Calculated properties

crystal & space group & case & functional & remark & mean transverse normal strain [%] \\
\hline
NiAs-type NiS & - & +2% axial strain in the [11̄00] direction & DFT (PBEsol) & - & -0.805 \\
Ag₃AsS₃ & R3c & -3% axial strain in the [0001] direction & DFT (PBEsol) & - & 1.011 \\
ordered Sc₀.₅In₀.₅N & R3̄m & +3% axial strain in the [0001] direction & DFT (PBE) & - & -0.519 \\
calcium lead platinum oxide (CaPbPt₃O₈) & R3m & +3% axial strain in the [112̄0] direction & DFT-LDA & - & -1.213 \\
intermetallic AlCu & R3̄m & +1.5% axial strain in the [0001] direction & DFT (PBE) & - & -0.357 \\
intermetallic Fe₆CoPt & P4/mmm & -2.4% axial strain in the [110] direction & DFT (PBE) & - & 0.901 \\
ordered In₀.₅GaAl₀.₅O₃ & R3 & -3% axial strain in the [0001] direction & DFT (PBEsol) & - & 0.703 \\
hafnium niobium vanadium nitride (HfNb₂V₃N₆) & P3m1 & +1% axial strain in the [112̄0] direction & DFT (PBE) & - & -0.225 \\
tungsten molybdenum nitride (W₅Mo₂N₇) & P6̄m2 & -2% axial strain in the [0001] direction & r2SCAN meta-GGA & - & 0.628 \\
titanium molybdenum niobium sulfide (TiMo₂NbS₈) & P3m1 & -2% axial strain in the [11̄00] direction & PBE+D3(BJ) & - & 0.432 \\
MgSiO3 & R3c & -0.8% uniaxial strain along [1-100] & DFT (PBEsol) & - & 0.205 \\
tetragonal perovskite TiPbO₃ & - & -1.5% axial strain in the [110] direction & DFT (PBE) & - & 0.758 \\
strontium niobium oxide (SrNbO₃) & P4/mbm & +1.6% axial strain in the [001] direction & DFT-LDA & - & -0.545 \\
CaBe2Ge2-type Ir₂LaSi₂ & - & -1% axial strain in the [001] direction & DFT (PBEsol) & - & 0.334 \\
intermetallic Mn₂Fe₂PdNi₃ & P4mm & +1.5% axial strain in the [001] direction & DFT (PBEsol) & - & -0.719 \\
1T-SnSe2 & P-3m1 & +3% uniaxial strain along [1-100] & PBE+D3(BJ) & - & -1.039 \\
Li2TaNbO6 & R-3 & +3% uniaxial strain along [11-20] & DFT (PBE) & - & -0.597 \\
V₄CN₃ & P3m1 & -2.25% axial strain in the [112̄0] direction & r2SCAN meta-GGA & - & 0.759 \\
ordered W₀.₇₅Mo₀.₂₅S₀.₅Se₁.₅ & P3m1 & -1.2% axial strain in the [112̄0] direction & PBE+D3(BJ) & - & 0.203 \\
ordered HgS₀.₂Se₀.₈ & R3m & -1% axial strain in the [0001] direction & DFT (PBEsol) & - & 0.319 \\
palladium telluride (PdTe₂) & P3̄m1 & -2% axial strain in the [11̄00] direction & DFT (PBEsol) & - & 0.752 \\
δ′-NbN & P6₃/mmc & -1% axial strain in the [0001] direction & DFT (PBE) & - & 0.211 \\
ordered W₀.₂₅Mo₀.₇₅N & P6̄m2 & -4.5% axial strain in the [0001] direction & DFT (PBEsol) & - & 1.338 \\
Ag7In3 & P3m1 & +1.6% uniaxial strain along [0001] & DFT (PBE) & doubtful: the k-mesh, or the interpolation on it, may be too coarse & -0.491 \\